DFT results

| formula | space group | functional | remark | formation energy [eV per atom] |
|---|---|---|---|---|
| MoNi₃ | Pm3̄n | DFT-PBEsol | - | -0.1 |
| La₂CoGe | R3m | hybrid DFT (HSE06) | - | -0.4 |
| MnCuP4 | P2/m | r²SCAN+rVV10 | doubtful: it includes the strain energy of another functional's geometry | -0.2 |
| Ag₂H₆As₂IBr | Pm | DFT (r2SCAN) | - | -0.1 |
| ordered Ga₀.₈Al₀.₂P | I4̄ | DFT (LDA) | doubtful: it includes the strain energy of another functional's geometry | -0.4 |
| AuGaTe₂ | I4̄2d | DFT (LDA) | doubtful: it includes the strain energy of another functional's geometry | -0.1 |
| ordered LaMn₂Al₁.₅Ga₀.₅C | I4mm | MACE-MPA-0 (machine-learned potential) | - | -0.4 |
| MgScRuCu | F-43m | revTPSS | - | -0.2 |
| Cd₂Mg₅S₇ | R3m | optB86b-vdW | doubtful: it includes the strain energy of another functional's geometry | -1.3 |
| K₂AcSbTe₄ | P2/m | BLYP | - | -1.1 |
| MgRhNi2C | P4/mmm | SCAN | doubtful: it includes the strain energy of another functional's geometry | -0.2 |
| Ta3NbRu4 | Imm2 | DFT (r2SCAN) | - | -0.3 |